Computed values

At the PET-MAD-S 1.6 (machine-learned potential) level, Hf2Zr4Pt3Rh3 [Pmmn] (2 + 2 superlattice) shows a bulk modulus of 164 GPa.
At the HSE06 level, Sr<sub>2</sub>Ag<sub>2</sub>PBi [P3m1, No. 156] shows a density of states within about 0.4 eV of the Fermi level of 0.031 states/eV per atom.
At the OFR2 level, CsK<sub>2</sub>Au<sub>3</sub>As<sub>2</sub> [R-3m, No. 166] (remark: doubtful) shows an electron effective mass of 0.29 m_e.
According to PBEsol, CoPdPt<sub>6</sub>Si<sub>4</sub> [Pm, No. 6] has a volume of 14.0 Å³/atom.
At the HSE06 level, Sr<sub>4</sub>SbBiO [I4mm, No. 107] (remark: doubtful: two programs disagree under PBEsol) shows a formation energy of -1.66 eV/atom.
According to r2SCAN, purple plague (AuAl<sub>2</sub>) has a density of states within about 0.4 eV of the Fermi level of 0.288 states/eV per atom.
At the HSE06 level, CaPd2GeSi [P4/nmm] shows a formation energy of -0.80 eV/atom.
At the HSE03 level, Mg<sub>2</sub>Cd<sub>4</sub>S<sub>4</sub>TeSe [Cm, No. 8] shows a theoretical band gap of 1.17 eV.
According to LDA, Ru<sub>2</sub>Al<sub>3</sub> [I4/mmm, No. 139] (remark: doubtful: it includes the strain energy of another functional's geometry) has a formation energy of -0.68 eV/atom.
According to PET-MAD-S 1.6 (machine-learned potential), La<sub>2</sub>MgPb [Fm-3m, No. 225] has a formation energy of -0.45 eV/atom.
According to PBEsol, YSeS [Pmmn, No. 59] (m/n superlattice, m = 2, n = 2) has an onset of strong absorption (10 per μm) of 2.510 eV, a reflectance at 589 nm of 29.01 %, a refractive index at 589 nm of 3.291, an extinction coefficient at 589 nm of 0.364, a refractive index at 193 nm of 1.967 and an extinction coefficient at 193 nm of 2.125.
At the EAM (force field) level, MoPdPt [Cmme] (2 + 2 superlattice) shows a bulk modulus of 171 GPa.
At the r2SCAN level, Hg<sub>2</sub>SnGeP<sub>4</sub> [I-4, No. 82] shows a lattice constant a of 5.819 Å, a lattice constant c of 11.29 Å, a density of 6.224 g/cm³, a mean distance to the nearest neighbour of 2.421 Å and a mean distance from P to its 4 nearest neighbours of 2.498 Å.
At the HSE06 level, La<sub>2</sub>SeSF<sub>2</sub> [P4mm, No. 99] (m/n superlattice, m = 1, n = 1) shows a density of 5.985 g/cm³, a mean distance to the nearest neighbour of 2.729 Å, a lattice constant a of 4.085 Å, a lattice constant c of 7.098 Å, a mean distance from S to its 13 nearest neighbours of 3.250 Å and a mean distance from Se to its 13 nearest neighbours of 3.261 Å.
At the LDA level, TiPd2 [I4/mmm] (remark: doubtful: it includes the strain energy of another functional's geometry) shows a formation energy of -0.64 eV/atom.
According to r2SCAN, LaGaTe<sub>2</sub> [Pmn2<sub>1</sub>, No. 31] has a volume of 29.9 Å³/atom.